DFT results

According to HSE06-D3(BJ)//r2SCAN+rVV10, the reaction O-Hf(NEtMe)3* + HCOOH → O-Hf(NEtMe)2(O2CH)* + HNEtMe (co-reactant's ligand exchange; following O-H* + Hf(NEtMe)4 → O-Hf(NEtMe)3* + HNEtMe; the grafted Hf is bonded to one O and one OH of the surface) on α-cristobalite SiO2(101) with 4.9 single silanols per nm² (1.63 nm² cell) (remark: not checked against measurements) has an adsorption energy before reaction (negative if bound) of -0.70 eV and a reaction energy for the lowest-energy site found, between separated reactants and separated products of -1.04 eV.
According to DFT-HSE06, F interstitial in a monoclinic HfO2(010) stack sandwiched between TiN(001) electrodes, with 3.7 more O atoms per nm² (m-HfO2, interface 1, distance to outer electrode plane 10.7 Å, defect density 9.4×10¹³/cm²) (remark: one site in one model) has a stable charge state for EF at the electrode Fermi level of -1 e, a Bader charge transfer from defect to electrode, in electrons gained by the electrode of -0.44, a nearest-neighbour distance of the F atom (F–Hf) of 2.16 angstrom and a Bader charge of the F atom of -0.82 e.
According to r2SCAN+rVV10, an O vacancy at the 180° domain boundary on the (010) plane in polar Pca2₁ Hf0.5Zr0.5O2 (Pbca-like DW, reversed tetragonal mode, in-register polar layers, c-layered cations, q = +1, O site (CN = 3) at nonpolar parent position (0.25, 0.75, 0.25), ADW = 53 Å² per defect, DW motion via the through-cation-plane O path) (remark: not checked against measurements) has a DW migration barrier, defect-free, same wall area of 0.743 eV.
At the HSE06-D3//r2SCAN+rVV10 level, adsorbed H2O2 on the Si0.5Ge0.5(100)-2×1 surface with singly H-terminated dimers (one H per dimer atom) (coverage 0.82 per nm², reacted: split into 2 × OH (on Si), 1 O-O bond opened) (remark: not checked against measurements; one random arrangement of the alloy; other products may be lower) shows a reactive adsorption energy E_ads vs. gas-phase adsorbate (more negative = stronger binding) of -5.18 eV.
According to DFT-r2SCAN, an O atom (bonded to 3 In and 1 Zn; 3.06 Å from the defect) at an O vacancy holding one H (charge -1; as H on metal; the missing O was bonded to 3 In and 1 Ga; nearest metals Ga at 1.7 Å, In at 2.4 Å, In at 2.6 Å, In at 2.9 Å and In at 3.4 Å) in a-InGaZnO (In:Ga:Zn = 3:1:1) (remark: such values missed their lab check; a learned potential made the glass; it may ionize in a larger cell; metals trap two of the electrons, and in HSE06 such forms are almost never as stable as charge +1; includes a lasting rearrangement of the glass) has a ¹⁷O quadrupole coupling constant (C_Q) of -2.37 MHz and a quadrupole asymmetry parameter η of 0.61.
According to DD-PBE0, the N dopant at the O site of amorphous In-Ga-O with cation ratio In:Ga = 1:2 (at an O site originally bonded to Ga at 1.79 Å, Ga at 1.83 Å, Fermi level at the conduction band minimum, against ½N2 and ½O2) (remark: a learned potential made the glass; not checked against measurements, and a related check on crystals missed; one site in one model) has an energy of formation for charge state +1 of 5.82 eV and an energy of formation for charge state -1 of 3.19 eV.
At the DFT-r2SCAN level, a Ga atom (neighbours O at 1.80, 1.86, 1.87 and 1.87 Å; nearest metal Ga at 2.99 Å; 2.43 Å from the defect) at interstitial H (charge +1; as a hydroxyl; nearest metals Ga at 2.4 Å, Ga at 2.4 Å, Ga at 2.7 Å, Ga at 2.7 Å and Ga at 2.7 Å) in Ga2O3 with an amorphous structure (remark: not checked against measurements; a learned potential made the glass; without the cell's charged background, about 0.2 eV higher per unit of positive charge; with the core hole its sign may differ) shows a Ga 1s BE shift (initial state only) vs. mean Ga BE of the defect-free film of 0.15 eV and an initial-state ΔBE(Ga 1s) vs. the same atom without the defect of 0.47 eV.
At the ωB97M-V//ωB97X-D3(BJ) level, the gas-phase dissociation InMe(NHMe)⁻ → InMe + NHMe⁻ (remark: not checked against measurements) shows a ΔE of dissociation at 0 K of 2.44 eV.
According to ωB97X-D3(BJ), an intermediate in the gas-phase ligand-exchange reaction NbBr5 + AlH3 → NbHBr4 + AlH2Br (singlet, both breaking and forming bonds present) has a d(Nb–Br) for the bond broken by the reaction of 2.73 angstrom, a Nb–Br Mayer BO (bond cleaved in the reaction) of 0.59, a d(Al–H) for the bond broken by the reaction of 1.72 angstrom, an Al–H Mayer BO (bond cleaved in the reaction) of 0.37, a r(Nb–H) for the bond made in the reaction of 1.85 angstrom and a bond order (Mayer) of the Nb–H bond formed on going from reactants to products of 0.54.
At the r2SCAN + T-matrix and Boltzmann transport level, P_O in IGZO in R3m, #160 (ordered structure, O site coordinated by 3 Ga and 1 Zn, -1 charge state, electron-phonon scattering neglected, directionally averaged) (remark: this method missed its lab check on dopants that give free carriers; the defect's scattering is probably a little low; the real, disordered material conducts heat much less well) shows a defect concentration for a 10% reduction in lattice thermal conductivity at 300 K of 1.5e+19 per cm³ and a defect concentration for a 50% reduction in lattice thermal conductivity at 300 K of 3.7e+20 per cm³.
According to r2SCAN+rVV10, an orthorhombic (Pca2_1) Hf0.5Zr0.5O2(001) ferroelectric capacitor with Mo(110) electrodes at zero bias (8 cation planes thick, ordered alloy, bcc Mo strained to fit the film, abrupt single-domain model, polarization counted from cubic fluorite, with 1/2 O removed for each outermost cation at its top interface, polarized toward the top interface) (remark: the same calculation in HSE06 missed its lab check) has an electron Schottky barrier height with polarization pointing away from the interface of 1.58 eV, an electron barrier Φe at the interface with positive bound polarization charge of 0.97 eV, a p-type SBH (polarization away from the interface) of 3.02 eV and a hole barrier Φh at the interface with positive bound polarization charge of 3.63 eV.
According to DFT-HSE06, interstitial Fe in wurtzite GaN in P63mc (charge +2, spin 2, about Cs symmetry, nucleus: Ga with 4 N at 1.84 to 2.20 Å and 1 Fe at 2.31 Å, 2.31 Å from the atom with the most spin) (remark: the isotropic part lacks core polarization) has a Fermi contact term for ⁶⁹Ga of -27.1 MHz and an anisotropic part (A∥ − a_iso)/2 of the ⁶⁹Ga hyperfine interaction of 0.51 MHz.
According to r2SCAN+rVV10, H2S adsorbed on TiN(111), with a full layer of O in the places of the next N (coverage 1.08 per nm², intact) (remark: an idealized termination) has a closest-contact distance between adsorbate S and surface Ti atoms not bonded to each other of 4.02 angstrom and a maximum adsorption-induced S–H bond length change of 0.002 angstrom.
At the PBE0-D3(BJ)//ωB97X-D3(BJ) level, vapor-phase Nb(NH2) splitting into one niobium atom and NH2 (remark: not checked against measurements) shows a bond cleavage energy at 0 K of 3.79 eV.
At the rev-vdW-DF2 level, the reaction Ir(cod)Cp(g) + 35/4 CH3OH(g) → Ir(s) + 35/4 CO(g) + 13 CH4(g) (cod: 1,5-cyclooctadiene) (remark: this method missed its lab check, putting depositions too far uphill) shows an E_elec(products) − E_elec(reactants) of -0.53 eV, a Gibbs free energy change at 200 °C for gaseous reactants and products each at 1 bar of -10.06 eV, a Gibbs free energy change at 300 °C for gaseous reactants and products each at 1 bar of -11.77 eV and a Gibbs free energy change at 400 °C for gaseous reactants and products each at 1 bar of -13.46 eV.
At the DFT-r2SCAN level, a threefold-coordinated Si atom bonded to two Ge and one O close to the interface between a HfO2/SiO2 bilayer and Si0.75Ge0.25(001) epitaxially strained to Si (0.4 Å into the Si0.75Ge0.25 from interface 4, the lower (001) face of Si0.75Ge0.25 against SiO2, total charge 0, reaction: among the atoms of Si• + H2S, a step that breaks Hf-S and forms Si-S and Hf-H) (remark: one path at one site in one model; a more direct path may be much lower; not checked against measurements) shows an energy of the transition state with respect to the neutral dangling bond plus free H2S of 0.01 eV.
At the LAK on r2SCAN geometries level, an In atom (bonded to 6 O; 2.80 Å from the defect) at interstitial H (charge -1; as a hydroxyl; nearest metals Zn at 2.7 Å, In at 2.8 Å, In at 2.8 Å, In at 2.8 Å and Zn at 2.9 Å) in a-InGaZnO (In:Ga:Zn = 5:1:3) (remark: such values missed their lab check, which had only other elements; a learned potential made the glass; it may ionize in a larger cell; metals trap two of the electrons, and in HSE06 such forms are almost never as stable as charge +1; includes a lasting rearrangement of the glass) shows a C_Q(¹¹⁵In) of -299 MHz.
According to DFT-PBEsol, monoclinic Hf0.5Zr0.5O2, space group P21/c, with Te substituted on 3.12% of the cation sublattice (σ = 0, single SQS configuration, Zr16Hf15TeO64) (remark: not checked against measurements) has a smallest of the three pseudocubic lattice parameters of 5.123 angstrom, an intermediate-length cell edge in the pseudocubic setting of 5.197 angstrom and a longest pseudocubic lattice parameter of 5.299 angstrom.
At the optB88-vdW//r2SCAN+rVV10 level, trimethylaluminium adsorbed on clean Cu(111) surface (surface cell area 0.88 nm²) (remark: not checked against measurements) shows an energy of molecular adsorption, with negative values meaning bound of -0.77 eV.
At the DFT-HSE06 level, an O vacancy with added 2 F near the interface of amorphous HfO2 on amorphous InGa3Zn2O8 (1.0 Å into the amorphous HfO2 from interface 1) (remark: one site in one model; includes a wider rearrangement of the stack; a lower structure may be missing; not checked against measurements) shows a total energy gain from adding 2 free F atoms, charge state +2 throughout of 5.84 eV, a −ΔE for the capture of 2 free F atoms, EF at the VBM of a-InGa3Zn2O8 of 5.84 eV, a binding energy of 2 F relative to free atoms (positive = bound), with the Fermi level at midgap of amorphous InGa3Zn2O8 of 6.63 eV and an energy released on binding 2 free F atoms, for EF = E_CBM of amorphous InGa3Zn2O8 of 9.49 eV.
According to rev-vdW-DF2, the H-transfer step from adsorbed SiH2F2 to the Mo(111) surface, SiH2F2* → SiHF2* + H* (remark: it probably has a faster way to split) has a d(Si–H) at the transition state for the bond being cleaved of 2.29 angstrom, a magnitude of the imaginary vibrational wavenumber at the saddle point, slab kept rigid of 308 cm^-1, a Bader charge on the adsorbate in the transition state (net) of -0.85 e and an E_ZPE(TS) − E_ZPE(IS) of -0.04 eV.
According to harmonic transition-state theory on RPBE//rev-vdW-DF2, the reaction Ru(dmpd)* + O* → Ru* + CH3C(CH2)CHC(CH2)(CH3)O* on Ru(10-15) (dmpd: 2,4-dimethylpentadienyl) (remark: a much lower path may exist; an earlier saddle may be higher) has a log10 k_fwd (s⁻¹ per site, unit coverages) at 200 °C of -13.0, a log10 k_fwd (s⁻¹ per site, unit coverages) at 300 °C of -8.5, a log10 k_fwd (s⁻¹ per site, unit coverages) at 400 °C of -5.4 and a common logarithm of the rate constant of the back reaction in s⁻¹ per site, at 300 °C and unit coverages of 6.5.
At the r2SCAN+rVV10 level, the band of the bend of SiH bonded to three Si (2 modes per cell) at the reacting site after the step SiH3Cl(g) → SiH2Cl* + H* (at the two atoms of one dimer (bare Si and bare Si)) on clean Si(001)-2×1 (2.4 nm² cell) (remark: the product may have lower forms) shows a harmonic vibrational frequency of the band's lowest mode of 612 cm^-1 and a maximum harmonic wavenumber among the band's modes of 617 cm^-1.
At the DFT-r2SCAN level, Ag_i migration in TiAlN2 in I41/amd, #141 (ordered phase of the alloy) (remark: not checked against measurements) shows a migration barrier in all three dimensions of 1.38 eV and a dissolution energy of Ag at the rate-limiting saddle point (reference: bulk silver) of 13.45 eV.
At the scalar-relativistic r2SCAN level, an isolated system of one neutral nickel atom and one neutral hafnium atom (lowest-lying state found, taken as positive with the positive pole at Hf) shows a dipole moment with the atoms 0.3 Å apart of -0.69 D, a dipole moment with the atoms 0.35 Å apart of 0.00 D, a dipole moment with the atoms 0.4 Å apart of 0.23 D, a dipole moment with the atoms 0.45 Å apart of 0.87 D, a dipole moment with the atoms 0.5 Å apart of 0.74 D and a dipole moment with the atoms 0.6 Å apart of 3.84 D.
According to binary-encounter-Bethe (BEB) theory on Hartree-Fock orbitals with an ωB97M-V threshold, gaseous GaCl2(NEt2) (name: dichloro(diethylamido)gallium) (remark: not checked against measurements) has a kiz (Maxwellian, Te = 2 eV) of 4.1e-16 m³/s, a kiz (Maxwellian, Te = 3 eV) of 3.5e-15 m³/s, a kiz (Maxwellian, Te = 5 eV) of 2.4e-14 m³/s and a kiz (Maxwellian, Te = 10 eV) of 1.4e-13 m³/s.
At the ωB97M-V/SMD//B3LYP-D4 level, the aqueous cleavage of the Ge-H bond of Ge(SiH3)(OH)2-H (a cluster model of SiGe) by F⁻ (3 further explicit waters, etchant at 1 mol/L, associative path) (remark: this method missed its lab check; no saddle was found, so a constrained structure stands in for it) shows an electronic energy of the second transition state (Ge–H bond breaking) with respect to the isolated reactants of 72.2 kJ mol⁻¹.
At the r2SCAN-D4//ωB97X-D3(BJ) level, the gas-phase dissociative electron attachment e⁻ + GaMeF2 → GaF2 + CH3⁻ (remark: not checked against measurements) shows a thermochemical threshold at 0 K of 3.20 eV.
At the r2SCAN+rVV10 level, wurtzite AlN with 8.33% Zn and 8.33% Ti on the cation sublattice ((0001) thin film under +1% biaxial strain, one quasirandom Al40Zn4Ti4N48 supercell) shows a mean basal-plane Born effective charge of Al (⊥ c) of 2.60 e, a mean transverse (Born) effective charge Z*T of Al for displacement and polarization along c of 2.77 e, a mean basal-plane Born effective charge of Zn (⊥ c) of 1.80 e, a mean transverse (Born) effective charge Z*T of Zn for displacement and polarization along c of 2.08 e, a mean basal-plane Born effective charge of Ti (⊥ c) of 3.38 e and a mean transverse (Born) effective charge Z*T of Ti for displacement and polarization along c of 4.12 e.
According to r2SCAN+rVV10, wurtzite AlN with 6.25% Zn and 2.08% Mo on the cation sublattice (σ = 0, single SQS configuration, Al44Zn3MoN48) has a density ρ of 3.533 g/cc, an effective polar phonon frequency perpendicular to c of 651 cm^-1 and an effective polar optical phonon frequency parallel to the c axis of 580 cm^-1.
At the DFT-r2SCAN level, an O atom (bonded to 3 In; 3.26 Å from the defect) at an O vacancy (charge 0; the missing O was bonded to 3 In and 1 Zn; nearest metals In at 1.8 Å, Zn at 1.8 Å, In at 2.2 Å, In at 2.9 Å and Zn at 3.7 Å) in a-InGaZnO (In:Ga:Zn = 1:1:2) (remark: such values missed their lab check; a learned potential made the glass) shows a ¹⁷O quadrupole coupling constant (C_Q) of 2.21 MHz and a quadrupole asymmetry parameter η of 0.61.
According to DFT-HSE06, an O vacancy near the interface of amorphous SiO2 on amorphous InGaZnO4 (model 2) (1.2 Å into the amorphous InGaZnO4 from interface 1, total charge +1, reaction: H in the O vacancy → the vacancy + H on a nearby anion) (remark: one path at one site in one model; not checked against measurements) has an Ea,fwd of 1.33 eV.